Task: estimate the HSE06 result for the neutral S vacancy (V_{S}) (site 3 of 3) in SnCuGd3S7 in #173 (24-atom simulation cell, with respect to the elemental phases) (remark: doubtful: it includes the strain energy of another functional's geometry).
Answer: E_form 3.79 eV